DFT results

Formula; Space group; Case; Method; Result
Sr2ScO3Cl; P4/nmm; +1.5% uniaxial strain along [110]; r2SCAN+D3(BJ)-ATM; "mean clamped-ion dielectric constant 3.562; orientationally averaged refractive index in the long-wavelength limit 1.887"
Al3NPAs; P3m1, #156; pressurized to 4 GPa; DFT (r2SCAN); "lattice constant a 3.610 Å; c-axis length 8.993 Å; density 3.285 g/cm^3; average distance from each atom to its closest neighbor 2.125 Å; shortest P–neighbor distance in the first coordination shell 2.269 Å; d_max from P to its first coordination shell 2.318 Å"